Relaxed structures from a DFT study of these cases:
- a Si vacancy with added 3 H near the interface of HfO2/SiO2 on Si(001)
- a Si vacancy near the interface of HfO2/SiO2 on Si(001)

They can include metastable forms and reference structures, such as a clean host or a free molecule. Learned potentials proposed many of the starting structures, and made any amorphous part.

A periodic cell (H7Hf33O130Si121, net moment 1 μB), relaxed in r2SCAN:
291
Lattice="10.8885 0 0 0 10.8885 0 1.0762 -0.3654 37.9438" pbc="T T T"
O 2.871 2.74 0.123
O 8.335 8.121 0.177
Si 9.478 9.278 0.241
Si 4.05 3.866 0.265
Si 1.61 1.743 0.401
Si 2.023 7.058 0.355
Si 4.124 9.395 0.394
Si 7.532 1.807 0.545
Si 7.218 6.979 0.479
Si 9.204 3.588 0.581
Si 0.263 8.159 1.518
Si 2.849 0.061 1.591
Si 5.696 2.793 1.624
Si 8.505 0.031 1.693
Si 3.049 5.474 1.7
Si 5.653 8.206 1.724
Si 0.121 2.777 1.837
Si 8.33 5.393 1.776
Si 4.298 1.39 2.949
Si 9.807 6.805 2.974
Si 1.551 9.54 2.976
Si 7.056 9.584 3.026
Si 6.946 4.11 3.135
Si 1.583 4.17 3.051
Si 4.362 6.814 3.109
Si 9.805 1.304 3.174
Si 8.428 8.177 4.347
Si 5.654 0.042 4.362
Si 8.367 2.714 4.418
Si 2.957 2.751 4.35
Si 0.236 5.503 4.421
Si 2.932 8.2 4.367
Si 0.281 -0.043 4.473
Si 5.666 5.474 4.51
Si 9.749 4.103 5.748
Si 4.305 9.561 5.737
Si 1.637 1.384 5.758
Si 7.008 1.371 5.77
Si 4.273 4.093 5.785
Si 7.078 6.843 5.777
Si 1.588 6.858 5.769
Si 9.76 9.505 5.777
Si 2.971 0.03 7.142
Si 8.395 0.003 7.102
Si 0.242 2.741 7.09
Si 5.659 2.739 7.121
Si 2.931 5.485 7.122
Si 8.412 5.461 7.142
Si 5.683 8.205 7.099
Si 0.227 8.17 7.156
Si 9.779 1.366 8.447
Si 4.334 1.391 8.507
Si 1.565 4.128 8.466
Si 7.024 4.09 8.479
Si 4.316 6.843 8.465
Si 9.758 6.816 8.526
Si 1.593 9.542 8.493
Si 7.052 9.54 8.476
Si 5.712 0.01 9.831
Si 11.096 -0.01 9.846
Si 8.411 2.713 9.798
Si 2.949 2.791 9.804
Si 5.677 5.487 9.82
Si 11.109 5.456 9.879
Si 2.97 8.198 9.857
Si 8.387 8.185 9.877
Si 1.609 1.388 11.104
Si 7.142 1.291 11.178
Si 9.708 4.08 11.192
Si 4.228 4.238 11.166
Si 7.007 6.823 11.226
Si 1.564 6.866 11.217
Si 4.386 9.545 11.203
Si 9.726 9.542 11.278
H 6.342 2.221 11.993
H 5.029 3.427 12.109
Si 3.049 0.113 12.442
Si 11.08 2.655 12.445
Si 8.352 5.452 12.573
Si 2.927 5.559 12.588
Si 5.69 8.177 12.642
Si 11.117 8.2 12.613
Si 8.342 -0.045 12.702
H 5.392 2.091 13.713
Si 1.56 4.038 13.713
Si 1.709 9.632 13.767
Si 9.789 1.322 13.931
Si 9.74 6.802 13.957
Si 4.247 6.9 14.04
Si 7.112 4.201 14.135
Si 4.269 1.214 14.152
Si 7 9.484 14.169
Si 2.605 2.518 15.128
Si 10.981 5.177 15.095
Si 0.556 0.19 15.182
Si 8.784 2.969 15.234
Si 5.846 5.796 15.347
Si 3.264 8.712 15.256
Si 5.09 10.282 15.375
Si 8.24 7.862 15.476
O 1.491 1.443 15.664
O 9.936 4.048 15.734
O 7.002 6.854 15.817
H 0.883 5.829 16.163
O 3.017 3.38 16.441
O 8.213 2.183 16.55
O 11.197 10.226 16.567
O 5.09 5.426 16.742
O 2.45 8.583 16.708
H 5.403 10.626 16.792
O 8.917 8.12 16.96
Si 1.273 9.346 17.553
O 6.47 3.561 17.872
Si 7.854 2.732 18.03
Si 2.577 3.406 17.996
O 10.018 5.93 17.988
O 1.057 4 18.13
Si 5.308 4.656 18.137
Si 9.77 7.518 18.212
O 11.204 8.264 18.278
O 9.206 3.497 18.54
O 2.674 1.912 18.583
O 3.827 4.219 18.67
Si 10.484 4.523 18.67
O 1.981 10.267 18.681
O 7.423 1.529 18.994
O 5.956 5.574 19.304
Si 2.066 0.762 19.526
O 8.976 7.743 19.64
O 11.447 1.27 19.886
O 6.653 10.086 19.991
O 10.703 4.796 20.238
Si 7.519 0.559 20.268
O 9.116 0.269 20.441
Si 6.378 5.195 20.823
O 2.924 0.585 20.879
Si 10.383 1.04 21.055
O 7.818 4.536 21.103
Si 9.182 8 21.233
Hf 5.987 8.811 21.32
O 5.272 4.163 21.446
O 6.371 6.671 21.519
O 10.354 8.962 21.588
O 7.068 1.22 21.661
O 3.241 5.765 21.668
Hf 9.706 4.474 21.843
O 10.03 2.429 21.895
O 4.136 8.239 21.885
O 9.309 6.593 22.092
O 7.844 8.584 22.064
O 2.838 3.15 22.171
Si 3.876 4.373 22.198
O 1.538 7.705 22.153
O 11.035 0.289 22.338
Si 3.001 7.193 22.373
O 5.378 10.288 22.583
Hf 3.139 1.041 22.792
Hf 0.681 9.242 23.126
O 11.283 4.824 23.154
Hf 7.571 6.649 23.342
O 2.572 9.963 23.292
Hf 6.568 0.857 23.545
O 4.892 1.968 23.589
O 1.582 1.82 23.739
O 6.46 5.018 23.823
O 3.828 4.608 23.855
Hf 10.426 1.547 23.959
O 8.401 1.993 24.009
O 8.85 4.876 23.959
O 3.334 7.215 24.049
O 5.867 7.626 24.046
Hf 4.426 9.202 24.131
Hf 1.835 3.835 24.179
Hf 10.42 6.043 24.739
O 11.453 7.837 24.663
O 10.623 10.61 24.735
O 8.72 7.465 24.794
O 6.209 10.154 24.898
Hf 7.493 3.616 25.015
Hf 5.028 5.931 24.987
O 3.706 0.344 25.059
O 10.989 3.078 25.261
O 1.369 5.488 25.473
O 6.572 1.68 25.551
Hf 4.532 2.208 25.724
O 2.707 3.018 25.904
O 5.577 4.019 25.933
Hf 2.146 7.325 26.012
O 3.705 8.779 26.033
O 6.69 6.279 26.325
O 3.749 6.031 26.51
O 8.592 9.779 26.526
O 9.78 6.003 26.613
Hf 6.807 -0.238 26.762
O 1.445 0.782 26.85
Hf 8.287 7.595 26.788
Hf 10.511 10.428 26.79
O 7.986 3.765 26.907
O 1.27 9.127 26.869
Hf 3.009 10.481 26.905
O 9.914 1.46 27.035
Hf 0.929 2.722 27.16
O 4.681 0.897 27.353
O 6.485 8.821 27.558
Hf 6.5 4.923 27.894
O 9.963 7.953 28.022
O 1.935 6.911 28.072
O 7.257 1.14 28.194
O 10.38 3.921 28.203
O 2.23 3.799 28.32
Hf 8.866 2.502 28.378
O 4.895 3.675 28.455
Hf 3.369 5.479 28.494
O 8.013 6.18 28.551
Hf 9.945 5.862 28.752
O 5.214 6.395 28.848
O 2.762 9.727 28.866
O 10.61 10.341 28.874
Hf 0.825 8.519 28.976
Hf 5.588 1.886 29.204
O 0.917 1.874 29.347
O 7.29 3.478 29.404
Hf 5.756 8.335 29.389
O 5.399 10.491 29.658
O 3.718 1.513 29.896
O 11.06 6.944 30.112
Hf 2.348 2.977 30.2
O 9.27 1.889 30.272
O 2.897 5.119 30.381
O 7.372 8.211 30.367
Hf 3.595 10.369 30.519
Hf 10.891 0.497 30.583
O 9.529 4.673 30.738
O 4.394 8.477 30.887
O 0.915 9.369 30.883
O 5.843 2.507 31.235
Hf 7.92 3.252 31.393
O 1.935 0.865 31.604
O 1.047 3.695 31.652
Si 7.703 8.412 31.936
Si 10.569 4.511 31.956
O 3.495 3.387 32.069
O 7.064 4.936 32.071
Hf 11.157 7.874 32.134
O 9.165 7.851 32.198
O 9.872 0.098 32.273
O 2.387 7.218 32.254
O 7.453 9.96 32.307
Si 4.823 2.603 32.509
Hf 2.506 5.191 32.458
O 7.8 1.714 32.626
O 11.228 5.821 32.62
O 3.2 9.843 32.696
O 6.493 7.597 32.754
Si 8.399 0.253 32.917
O 4.251 1.12 32.881
O 4.717 5.95 32.943
Si 2.737 0.48 32.991
Hf 4.048 7.959 32.954
O 9.751 3.599 33.06
Si 6.367 5.944 33.09
O 5.438 3.318 33.84
O 11.193 8.726 33.923
O 1.918 0.783 34.313
O 2.428 5.206 34.42
O 8.254 0.071 34.54
O 7.18 5.841 34.502
Si 9.975 3.445 34.721
O 3.405 7.627 34.811
O 11.501 2.889 35.06
O 9.252 7.474 35.232
O 3.481 2.547 35.32
O 8.78 2.518 35.25
O 9.632 4.92 35.275
Si 1.95 1.964 35.435
Si 5.109 2.804 35.368
Si 2.434 6.462 35.436
Si 10.749 8.146 35.353
O 6.192 1.575 35.52
Si 8.48 6.067 35.464
Si 7.805 1.248 35.552
O 11.815 6.988 35.728
O 5.44 3.819 36.603
O 10.805 9.236 36.588
O 1.863 1.278 36.902
O 2.869 5.896 36.898
O 8.161 0.785 37.049
O 7.863 6.003 36.966
H 5.851 9.599 37.127
H 10.77 3.65 37.199
O 4.12 7.892 37.861

A periodic cell (H7Hf33O130Si121, net moment 1 μB), relaxed in r2SCAN:
291
Lattice="10.8885 0 0 0 10.8885 0 1.0762 -0.3654 37.9438" pbc="T T T"
O 2.863 2.732 0.117
O 8.326 8.115 0.172
Si 9.47 9.27 0.237
Si 4.042 3.858 0.26
Si 1.601 1.735 0.395
Si 2.014 7.049 0.35
Si 4.116 9.386 0.388
Si 7.524 1.8 0.538
Si 7.21 6.972 0.473
Si 9.196 3.58 0.576
Si 0.253 8.15 1.512
Si 2.84 0.052 1.585
Si 5.686 2.783 1.617
Si 8.495 0.023 1.687
Si 3.04 5.465 1.694
Si 5.644 8.197 1.719
Si 0.113 2.768 1.831
Si 8.322 5.385 1.77
Si 4.288 1.381 2.942
Si 1.574 4.161 3.046
Si 9.8 6.797 2.969
Si 1.541 9.53 2.969
Si 7.047 9.576 3.02
Si 6.937 4.1 3.125
Si 4.354 6.804 3.103
Si 9.794 1.295 3.168
Si 2.946 2.74 4.345
Si 8.419 8.169 4.34
Si 5.643 0.033 4.355
Si 8.357 2.707 4.411
Si 0.229 5.495 4.416
Si 2.921 8.189 4.36
Si 5.657 5.461 4.502
Si 0.269 10.835 4.464
Si 9.74 4.096 5.741
Si 4.292 9.549 5.729
Si 1.623 1.373 5.751
Si 6.996 1.363 5.761
Si 4.264 4.081 5.778
Si 1.581 6.846 5.767
Si 7.071 6.832 5.764
Si 9.751 9.496 5.772
Si 2.955 0.016 7.132
Si 8.382 -0.004 7.092
Si 0.23 2.732 7.083
Si 5.649 2.73 7.116
Si 2.926 5.469 7.121
Si 8.406 5.459 7.135
Si 5.67 8.186 7.084
Si 0.218 8.16 7.152
Si 9.76 1.362 8.439
Si 4.321 1.372 8.492
Si 1.56 4.11 8.463
Si 7.018 4.088 8.466
Si 4.313 6.823 8.464
Si 9.755 6.807 8.528
Si 1.582 9.529 8.493
Si 7.041 9.518 8.452
Si 5.696 -0.021 9.799
Si 11.075 -0.014 9.833
Si 8.396 2.717 9.793
Si 2.951 2.77 9.805
Si 5.676 5.463 9.832
Si 11.111 5.441 9.878
Si 2.963 8.176 9.852
Si 8.374 8.182 9.868
Si 7.067 1.317 11.136
Si 1.584 1.38 11.092
Si 9.696 4.084 11.194
Si 4.248 4.186 11.151
Si 1.575 6.838 11.224
Si 7 6.825 11.225
Si 4.37 9.531 11.193
Si 9.689 9.562 11.271
H 6.134 2.267 11.796
Si 2.991 0.071 12.42
Si 11.068 2.656 12.441
Si 2.968 5.509 12.595
Si 8.384 5.502 12.578
Si 5.681 8.179 12.64
Si 11.099 8.202 12.6
Si 8.287 0.005 12.696
H 6.215 3.419 13.385
H 5.292 1.975 13.54
Si 1.549 4.037 13.712
Si 1.674 9.615 13.768
Si 9.768 1.336 13.931
Si 9.749 6.834 13.97
Si 4.25 6.893 14.043
Si 4.198 1.167 14.11
Si 7.138 4.277 14.156
Si 6.984 9.504 14.165
Si 2.583 2.511 15.12
Si 10.99 5.2 15.097
Si 0.532 0.187 15.183
Si 8.79 2.999 15.241
Si 3.24 8.697 15.249
Si 5.869 5.845 15.373
Si 5.058 10.273 15.36
Si 8.247 7.906 15.488
O 1.464 1.443 15.664
O 9.941 4.076 15.738
O 6.998 6.924 15.854
H 0.905 5.839 16.163
O 3.021 3.364 16.432
O 8.218 2.204 16.551
O 11.188 10.224 16.571
O 2.436 8.574 16.707
O 5.097 5.457 16.755
H 5.35 10.645 16.774
O 8.936 8.155 16.968
Si 1.272 9.35 17.556
O 6.468 3.573 17.876
Si 7.854 2.746 18.033
Si 2.578 3.41 17.987
O 10.021 5.946 17.985
O 1.058 4.008 18.12
Si 5.308 4.67 18.141
Si 9.775 7.533 18.22
O 11.209 8.276 18.301
O 9.206 3.513 18.541
O 2.676 1.923 18.587
O 3.824 4.231 18.659
Si 10.487 4.536 18.665
O 1.991 10.277 18.671
O 7.427 1.537 18.992
O 5.953 5.583 19.312
Si 2.07 0.768 19.523
O 8.971 7.747 19.643
O 11.449 1.269 19.882
O 6.655 10.091 19.988
O 10.708 4.808 20.233
Si 7.522 0.564 20.265
O 9.118 0.273 20.436
Si 6.381 5.2 20.827
O 2.927 0.587 20.876
Si 10.385 1.044 21.051
O 7.822 4.54 21.103
Si 9.181 8.005 21.235
Hf 5.989 8.816 21.318
O 5.275 4.165 21.447
O 6.375 6.675 21.524
O 10.356 8.966 21.584
O 7.072 1.224 21.66
O 3.243 5.768 21.666
Hf 9.71 4.48 21.838
O 10.033 2.434 21.89
O 4.139 8.242 21.884
O 9.311 6.598 22.094
O 1.54 7.708 22.15
O 7.845 8.59 22.066
O 2.841 3.151 22.169
Si 3.877 4.375 22.196
O 11.034 0.292 22.335
Si 3.004 7.196 22.371
O 5.378 10.292 22.58
Hf 3.143 1.042 22.789
Hf 0.683 9.244 23.123
O 11.285 4.827 23.152
Hf 7.572 6.652 23.344
O 2.574 9.965 23.29
Hf 6.57 0.859 23.544
O 4.895 1.97 23.588
O 1.583 1.821 23.736
O 6.462 5.02 23.822
O 3.829 4.611 23.854
Hf 10.428 1.549 23.955
O 8.403 1.996 24.006
O 8.852 4.878 23.958
O 3.336 7.218 24.046
O 5.868 7.628 24.048
Hf 4.427 9.204 24.129
Hf 1.836 3.836 24.177
Hf 10.422 6.045 24.737
O 11.455 7.839 24.66
O 10.624 10.611 24.732
O 8.723 7.467 24.795
O 6.213 10.155 24.894
Hf 7.496 3.618 25.012
Hf 5.03 5.933 24.985
O 3.709 0.344 25.057
O 10.991 3.08 25.258
O 6.575 1.68 25.549
O 1.37 5.489 25.471
Hf 4.534 2.208 25.722
O 2.709 3.018 25.901
O 5.579 4.02 25.93
Hf 2.147 7.326 26.009
O 3.707 8.78 26.032
O 6.692 6.278 26.323
O 3.75 6.031 26.508
O 8.593 9.779 26.525
O 9.781 6.002 26.611
Hf 6.809 -0.238 26.759
O 1.446 0.782 26.845
Hf 8.288 7.595 26.788
Hf 10.512 10.429 26.787
O 7.988 3.765 26.905
O 1.27 9.127 26.866
Hf 3.011 10.482 26.904
O 9.915 1.46 27.032
Hf 0.929 2.721 27.157
O 4.683 0.895 27.351
O 6.486 8.82 27.555
Hf 6.5 4.921 27.891
O 9.963 7.952 28.021
O 1.937 6.912 28.069
O 7.258 1.139 28.192
O 10.381 3.919 28.201
O 2.231 3.798 28.317
Hf 8.867 2.502 28.375
O 4.895 3.673 28.451
Hf 3.369 5.478 28.491
O 8.013 6.178 28.549
Hf 9.945 5.86 28.75
O 5.215 6.393 28.845
O 2.762 9.727 28.863
O 10.61 10.341 28.87
Hf 0.825 8.518 28.973
Hf 5.588 1.885 29.201
O 0.916 1.873 29.342
O 7.289 3.476 29.4
Hf 5.755 8.333 29.385
O 5.4 10.489 29.655
O 3.718 1.512 29.892
O 11.062 6.941 30.109
Hf 2.348 2.975 30.196
O 9.27 1.888 30.269
O 2.898 5.117 30.377
O 7.371 8.206 30.362
Hf 3.597 10.368 30.517
Hf 10.89 0.496 30.58
O 9.528 4.672 30.734
O 4.393 8.475 30.883
O 0.912 9.367 30.88
O 5.842 2.505 31.231
Hf 7.919 3.249 31.39
O 1.934 0.862 31.599
O 1.045 3.692 31.647
Si 7.701 8.407 31.931
Si 10.567 4.509 31.951
O 3.492 3.383 32.065
O 7.062 4.933 32.066
Hf 11.155 7.871 32.131
O 9.163 7.847 32.194
O 9.871 0.095 32.268
O 2.385 7.215 32.251
O 7.451 9.956 32.3
Si 4.821 2.599 32.505
Hf 2.504 5.188 32.454
O 7.797 1.71 32.62
O 11.226 5.818 32.617
O 6.491 7.594 32.75
O 3.197 9.839 32.692
Si 8.397 0.249 32.911
O 4.249 1.116 32.874
O 4.714 5.946 32.937
Si 2.734 0.477 32.986
Hf 4.046 7.955 32.95
O 9.748 3.595 33.054
Si 6.364 5.941 33.084
O 5.435 3.314 33.835
O 11.189 8.723 33.919
O 1.913 0.778 34.307
O 2.426 5.201 34.414
O 8.25 0.066 34.534
O 7.176 5.837 34.497
Si 9.971 3.44 34.715
O 3.403 7.621 34.807
O 11.497 2.885 35.053
O 8.776 2.513 35.243
O 9.248 7.468 35.227
O 3.477 2.541 35.313
O 9.629 4.915 35.269
Si 10.745 8.141 35.349
Si 1.946 1.96 35.429
Si 5.104 2.798 35.363
Si 2.43 6.456 35.431
Si 7.801 1.242 35.545
O 6.188 1.569 35.514
Si 8.476 6.062 35.459
O 11.812 6.983 35.721
O 5.434 3.812 36.598
O 10.8 9.229 36.584
O 1.856 1.272 36.895
O 2.863 5.887 36.893
O 8.156 0.777 37.042
O 7.858 5.995 36.96
H 5.843 9.591 37.122
H 10.762 3.64 37.193
O 4.111 7.884 37.856

A periodic cell (H7Hf33O130Si121, charge -1), relaxed in r2SCAN:
291
Lattice="10.8885 0 0 0 10.8885 0 1.0762 -0.3654 37.9438" pbc="T T T"
O 2.856 2.734 0.096
O 8.321 8.113 0.153
Si 9.464 9.27 0.245
Si 4.035 3.858 0.268
Si 1.599 1.736 0.402
Si 2.008 7.051 0.362
Si 4.108 9.385 0.397
Si 7.206 6.974 0.48
Si 7.517 1.8 0.55
Si 9.188 3.579 0.584
Si 0.246 8.151 1.522
Si 2.834 0.052 1.592
Si 5.678 2.784 1.623
Si 8.488 0.021 1.696
Si 3.032 5.465 1.703
Si 5.638 8.196 1.726
Si 0.109 2.769 1.836
Si 8.316 5.387 1.775
Si 4.281 1.384 2.951
Si 9.792 6.797 2.98
Si 1.535 9.533 2.979
Si 7.039 9.575 3.031
Si 6.928 4.102 3.13
Si 1.566 4.162 3.058
Si 4.347 6.805 3.114
Si 9.789 1.297 3.175
Si 5.635 0.034 4.365
Si 2.942 2.742 4.357
Si 8.348 2.708 4.417
Si 0.219 5.495 4.429
Si 2.915 8.192 4.372
Si 8.41 8.167 4.353
Si 5.649 5.46 4.513
Si 0.264 10.839 4.475
Si 4.287 9.555 5.743
Si 1.618 1.377 5.763
Si 6.989 1.365 5.771
Si 4.259 4.081 5.795
Si 9.725 4.095 5.753
Si 1.577 6.846 5.777
Si 7.06 6.832 5.779
Si 9.745 9.497 5.781
Si 8.376 -0.004 7.102
Si 0.226 2.74 7.09
Si 5.646 2.728 7.135
Si 2.917 5.473 7.134
Si 5.655 8.182 7.099
Si 2.957 0.03 7.15
Si 8.386 5.451 7.154
Si 0.211 8.161 7.16
Si 9.759 1.364 8.444
Si 4.304 1.398 8.525
Si 1.564 4.1 8.476
Si 6.989 4.098 8.501
Si 4.319 6.806 8.486
Si 9.743 6.806 8.532
Si 1.579 9.535 8.497
Si 7.03 9.52 8.462
Si 5.696 -0.01 9.811
Si 11.079 -0.008 9.841
Si 8.391 2.713 9.797
Si 2.957 8.174 9.848
Si 2.993 2.851 9.852
Si 5.586 5.398 9.889
Si 11.11 5.446 9.873
Si 8.358 8.171 9.877
Si 1.61 1.4 11.068
Si 7.106 1.286 11.157
Si 9.705 4.078 11.19
Si 1.579 6.834 11.227
Si 6.973 6.79 11.205
Si 4.373 9.524 11.19
Si 9.7 9.543 11.271
Si 4.411 3.991 11.358
H 6.205 2.224 11.857
Si 3.002 0.078 12.409
Si 11.089 2.655 12.435
Si 3 5.478 12.501
Si 8.38 5.489 12.565
Si 5.681 8.158 12.634
Si 11.108 8.192 12.591
Si 8.319 -0.025 12.696
H 6.264 3.356 13.416
H 5.367 1.917 13.547
Si 1.58 4.052 13.683
Si 1.688 9.608 13.755
Si 9.789 1.333 13.922
Si 9.754 6.816 13.958
Si 4.233 6.856 14.012
Si 4.231 1.159 14.095
Si 7.166 4.256 14.161
Si 6.988 9.488 14.153
Si 2.614 2.517 15.084
Si 11.016 5.191 15.079
Si 0.56 0.192 15.165
Si 8.829 3.001 15.241
Si 3.253 8.671 15.228
Si 5.872 5.832 15.343
Si 5.06 10.25 15.351
Si 8.246 7.888 15.467
O 1.505 1.441 15.646
O 9.989 4.063 15.763
O 7 6.906 15.849
H 0.922 5.848 16.145
O 3.041 3.36 16.417
O 8.255 2.2 16.558
O 11.21 10.242 16.571
O 5.109 5.445 16.742
O 2.445 8.565 16.699
H 5.351 10.605 16.773
O 8.933 8.142 16.96
Si 1.285 9.347 17.535
O 6.493 3.573 17.887
Si 7.879 2.745 18.026
Si 2.599 3.401 17.964
O 10.038 5.944 17.992
O 1.081 4.002 18.125
Si 5.321 4.664 18.122
Si 9.784 7.534 18.2
O 11.212 8.284 18.293
O 2.69 1.915 18.577
O 9.225 3.51 18.561
O 3.844 4.214 18.654
Si 10.509 4.532 18.651
O 2.003 10.261 18.676
O 7.45 1.54 18.995
O 5.955 5.581 19.306
Si 2.081 0.76 19.504
O 8.986 7.745 19.639
O 0.573 1.266 19.876
O 6.668 10.092 19.989
O 10.728 4.804 20.229
Si 7.536 0.566 20.26
O 9.129 0.265 20.45
Si 6.382 5.194 20.816
O 2.934 0.589 20.869
Si 10.401 1.04 21.044
O 7.825 4.545 21.111
Si 9.19 7.999 21.226
Hf 5.998 8.809 21.301
O 5.281 4.16 21.447
O 6.371 6.668 21.522
O 10.353 8.965 21.601
O 7.08 1.223 21.657
O 3.25 5.768 21.665
Hf 9.722 4.479 21.818
O 10.045 2.428 21.889
O 4.148 8.242 21.895
O 9.322 6.594 22.093
O 1.547 7.708 22.149
O 7.847 8.577 22.058
O 2.841 3.153 22.168
Si 3.882 4.373 22.191
O 11.058 0.293 22.33
Si 3.01 7.194 22.371
O 5.396 10.281 22.574
Hf 3.142 1.042 22.775
Hf 0.691 9.245 23.122
O 11.288 4.823 23.15
Hf 7.577 6.64 23.331
O 2.584 9.966 23.288
Hf 6.576 0.856 23.534
O 4.897 1.962 23.579
O 1.591 1.821 23.738
O 6.465 5.012 23.823
Hf 10.435 1.55 23.945
O 3.835 4.606 23.851
O 8.409 1.992 24.005
O 8.856 4.875 23.959
O 3.339 7.212 24.047
O 5.875 7.618 24.051
Hf 4.438 9.198 24.12
Hf 1.841 3.835 24.174
Hf 10.424 6.044 24.73
O 11.458 7.839 24.659
O 10.628 10.613 24.728
O 8.722 7.463 24.789
O 6.218 10.152 24.891
Hf 7.503 3.614 25.01
Hf 5.035 5.928 24.985
O 3.715 0.341 25.06
O 10.995 3.076 25.257
O 6.578 1.678 25.543
O 1.372 5.488 25.468
Hf 4.537 2.204 25.713
O 2.714 3.018 25.9
O 5.584 4.016 25.933
Hf 2.152 7.324 26.006
O 3.711 8.778 26.027
O 6.694 6.278 26.325
O 3.753 6.028 26.506
O 8.598 9.778 26.521
O 9.785 6.004 26.606
Hf 6.814 -0.236 26.753
O 1.451 0.78 26.844
Hf 8.292 7.593 26.781
Hf 10.518 10.428 26.783
O 7.992 3.764 26.904
O 1.276 9.127 26.864
Hf 3.017 10.48 26.9
O 9.92 1.458 27.033
Hf 0.934 2.72 27.154
O 4.688 0.898 27.35
O 6.486 8.826 27.553
Hf 6.504 4.92 27.89
O 9.967 7.952 28.017
O 1.943 6.913 28.067
O 7.262 1.14 28.189
O 10.385 3.92 28.197
O 2.233 3.799 28.315
Hf 8.872 2.502 28.375
O 4.898 3.678 28.456
Hf 3.374 5.478 28.491
O 8.018 6.177 28.546
Hf 9.95 5.86 28.747
O 5.218 6.397 28.844
O 2.768 9.728 28.863
O 10.615 10.34 28.867
Hf 0.828 8.518 28.972
Hf 5.591 1.886 29.201
O 0.919 1.873 29.339
O 7.294 3.476 29.399
Hf 5.755 8.336 29.383
O 5.405 10.496 29.659
O 3.719 1.515 29.888
O 11.066 6.94 30.105
Hf 2.349 2.977 30.195
O 9.275 1.888 30.267
O 2.898 5.118 30.375
O 7.371 8.208 30.359
Hf 3.6 10.372 30.518
Hf 10.893 0.495 30.579
O 9.531 4.673 30.729
O 4.396 8.479 30.881
O 0.912 9.367 30.879
O 5.842 2.51 31.23
Hf 7.922 3.252 31.391
O 1.935 0.862 31.595
O 1.045 3.692 31.645
Si 7.703 8.406 31.929
Si 10.568 4.509 31.95
O 3.493 3.384 32.063
O 7.062 4.935 32.062
Hf 11.158 7.873 32.136
O 2.387 7.216 32.248
O 9.165 7.843 32.184
O 9.872 0.097 32.266
O 7.456 9.954 32.298
Si 4.822 2.601 32.506
Hf 2.506 5.188 32.458
O 7.797 1.707 32.61
O 11.228 5.819 32.614
O 6.493 7.594 32.746
O 3.196 9.84 32.689
Si 8.398 0.249 32.912
O 4.25 1.114 32.863
O 4.715 5.948 32.933
Si 2.734 0.478 32.986
O 9.744 3.598 33.049
Hf 4.045 7.956 32.955
Si 6.366 5.941 33.085
O 5.435 3.315 33.835
O 11.181 8.728 33.917
O 1.911 0.78 34.303
O 2.431 5.205 34.413
O 8.248 0.069 34.532
O 7.176 5.837 34.494
Si 9.969 3.442 34.716
O 3.402 7.622 34.803
O 11.496 2.885 35.041
O 8.77 2.514 35.23
O 9.244 7.47 35.216
O 3.474 2.542 35.298
O 9.626 4.919 35.261
Si 1.944 1.959 35.432
Si 5.102 2.8 35.368
Si 2.429 6.458 35.438
Si 10.739 8.145 35.352
O 6.186 1.569 35.506
Si 8.474 6.064 35.465
Si 7.799 1.243 35.551
O 11.807 6.982 35.703
O 5.431 3.814 36.598
O 10.799 9.229 36.585
O 1.854 1.272 36.891
O 2.856 5.892 36.895
O 8.158 0.782 37.042
O 7.854 5.997 36.959
H 5.832 9.587 37.126
H 10.743 3.627 37.191
O 4.104 7.883 37.852
